DFT results

| crystal | space group | case | theory | remark | result |
|---|---|---|---|---|---|
| cubic trichromium silicide | Pm-3n | neutral Si vacancy (VSi), 32 atoms per supercell | LAK | - | density of states within about 0.4 eV of the Fermi level 0.636 states/eV per atom |
| orthorhombic PtRu2 | Immm | Pd-on-Ru substitution (PdRu), 1 out of 18 | GGA-PBEsol | - | density of states within about 0.4 eV of the Fermi level 0.980 states/eV per atom |
| trigonal Ge2SbGaTe5 | P3m1 | In-on-Ge substitution (InGe) (site 1 of 2), 12.5% In doping | rev-vdW-DF2 | - | density of states within about 0.4 eV of the Fermi level 0.322 states/eV per atom |
| FeSi-type GaPt | - | Hg-on-Ga substitution (HgGa), 1 out of 16 | GGA-PBEsol | doubtful | density of states within about 0.4 eV of the Fermi level 0.282 states/eV per atom |
| cubic Laves phase Ru2La | - | neutral Ru-on-La antisite defect (RuLa), 24 atoms per supercell | revPBE | - | density of states within about 0.4 eV of the Fermi level 1.395 states/eV per atom |
| Ti4C3 | C2/m | neutral C interstitial, under +3% of biaxial strain in the (10-10) plane, 28-atom cell | GGA-PBEsol | - | density of states within about 0.4 eV of the Fermi level 0.508 states/eV per atom |
| TaVN2 | P-6 | Nb substituting for Ta (site 1 of 3), 11.1% Nb | r²SCAN | - | density of states within about 0.4 eV of the Fermi level 0.216 states/eV per atom |
| cubic AgLi3 | Fm-3m | neutral Ag vacancy (VAg), 32 atoms per supercell | LDA | - | density of states within about 0.4 eV of the Fermi level 0.365 states/eV per atom |
| trigonal TiZrHfSe6 | P3m1 | Br-on-Se substitution (BrSe) (site 5 of 6), 4.17% Br doping | PBE+D3(BJ) | - | density of states within about 0.4 eV of the Fermi level 0.251 states/eV per atom |
| tetragonal Cu2LaGe2 | I4/mmm | Si-on-Ge substitution (SiGe), 25% Si doping | LDA | - | density of states within about 0.4 eV of the Fermi level 0.257 states/eV per atom |
| hexagonal VMoS4 | P-6m2 | Fe-on-vanadium substitution (Fe_{V}), 1 out of 4 | r²SCAN+D3(BJ) | doubtful | density of states within about 0.4 eV of the Fermi level 0.128 states/eV per atom; spin polarisation near the Fermi level -16.11 %; net spin moment of the cell 0.986 μB; largest spin moment on one atom 1.618 μB |
| orthorhombic titanium monosilicide | Cmmm | Hf-on-Ti substitution (HfTi), 6.25% Hf doping | r²SCAN | - | density of states within about 0.4 eV of the Fermi level 0.546 states/eV per atom |